Mg₂ZnCl₆ [No. 12], +2% isotropic strain within the (001) plane by LDA (VWN) → calculated band gap 4.17 eV
AuGaTe₂ [No. 140] by PET-MAD-S 1.6 (machine-learned potential) → cell volume per atom 26.8 Å³ per atom
TiPdSi₂ [No. 123] by GGA-PBEsol → cell volume per atom 14.0 Å³ per atom
RbBr [No. 221], shear strain of +4.5% between the [001] and [110] directions by GW (G₀W₀@PBE) → calculated band gap 6.89 eV [observed: unstrained RbBr (NaCl structure, Fm-3m): band gap 7.2 eV]
HgMnTe2 [P-4m2], +0.75% biaxial strain in the (001) plane by LDA → total magnetic moment per atom 0.00 μB/atom
8H-SiC [No. 186], +1.5% isotropic strain within the (101̄0) plane by GFN1-xTB (tight binding) → electron effective mass m* 0.55 m0 [observed: unstrained SiC (α, wurtzite, P63mc): electron mass 0.6 m_e]
BeZn₃S₄ [No. 156] by PET-MAD-S 1.6+D3(BJ) (machine-learned potential) → elastic stiffness constant C44 32.90 GPa
RuCoNi₂ [No. 216] by AM05 → total magnetic moment per atom 0.88 μB/atom
Pb₂ZnBr₆ [No. 139] by rVV10 → D_calc 6.047 g/cm3, average nearest-neighbor distance ⟨dNN⟩ 2.845 angstrom, unit-cell edge length a 5.162 angstrom, unit-cell edge length c 19.77 angstrom, mean first-shell distance ⟨R⟩ for the Br site 3.280 angstrom
K4Ag2AsBi [Amm2], +1.5% biaxial strain in the (001) plane by TPSS → calculated smallest valence-to-conduction band gap at the same k-point 1.284 eV
ordered Ga₀.₇₅In₀.₂₅Sb [No. 156] by GGA-PBEsol → bulk modulus K 48 GPa
Au₃PdSn₄ [No. 164] by revPBE → electronic DOS in a window of about ±0.2 eV centered on the Fermi energy 0.338 states/eV per atom
PdRu [No. 123] by PET-OMat-S (machine-learned potential) → polycrystalline shear modulus in the Voigt-Reuss-Hill approximation 115.3 GPa, E_VRH 295.1 GPa, elastic stiffness constant C11 364.6 GPa, elastic stiffness constant C12 147.4 GPa, elastic stiffness constant C13 164.4 GPa, elastic stiffness constant C33 324.4 GPa
ordered Al₀.₂₅Ga₀.₇₅N [No. 156] by GGA-PBEsol → enthalpy of formation -0.80 eV/atom
TiMoN2O2 [C2/m], +1% biaxial strain in the (010) plane by PET-OMat-S (machine-learned potential) → ΔE vs. the undeformed cell 2.094 meV/atom, average of the two in-plane principal stresses (tension taken as positive) 2.492 GPa
Ba₂SnPbO₆ [No. 123] by MACE-MPA-0 (machine-learned potential) → frequency of the lowest Γ-point optical mode (negative values denote imaginary frequencies) 69.21 1/cm